Sc2MoO6 (P42/mnm)
functional: the study of doping limits (r2SCAN, against HSE06's band edges)
n-type dopability limit below the conduction-band minimum (CBM): 0.038 eV
p-type Fermi-level pinning energy above the valence-band maximum: 1.80 eV

Y6WO12 (R-3)
functional: G0W0 with the Bethe-Salpeter equation (from r2SCAN)
computed G0W0+BSE optical gap: 3.99 eV
energy of the lowest-lying direct excitonic state at the G₀W₀+BSE level: 4.05 eV
computed binding energy of the exciton associated with the optical gap: 1.21 eV

(102) ordered GaSb0.5P0.5 surface (I-42d)
functional: r2SCAN+rVV10
surface energy γ: 0.82 J/m²

(113) Zr6O2N surface (Pnnm)
functional: r2SCAN
surface energy γ: 1.84 J/m²

BaCu3Al2 (Cmmm)
functional: r2SCAN
shear modulus G: 31 GPa
tensile modulus: 81 GPa

LaNiSbO (P4/nmm)
functional: r2SCAN
magnetic moment: 0.00 μ_B/atom

alpha-ThSi2-type LaSi2 (I41/amd)
functional: PBEsol
formation enthalpy: -0.73 eV per atom
observed: formation enthalpy = -183 kJ/mol (298 K)

Cu2GaBSe4 (I-4)
functional: r2SCAN+rVV10
formation enthalpy: -0.37 eV per atom

ordered Hg0.25Zn0.75Se (Pmn21), point defect Ag_{Hg}
functional: the study of a defect (r2SCAN+rVV10, against HSE06's band edges)
defect formation energy E_f (EF at midgap, most favorable chemical potentials): 0.24 eV
defect formation energy at mid-gap on the lowest-energy site under the most favorable growth conditions: 0.24 eV

Ca3ZnO (Pm-3m)
functional: r2SCAN
crystal density: 3.02 g/cc
ΔE vs. competing phases: 55 meV per atom
cohesive energy: 3.45 eV per atom
density of states at the Fermi level: 0.52 per eV per atom

Ca7TiN6 (Ibam), point defect V_{N}^{0}
functional: r2SCAN
change in net magnetic moment per vacancy: 0.00 Bohr magnetons

L12 TaCo3 (Pm-3m)
functional: r2SCAN
formation enthalpy: -0.08 eV per atom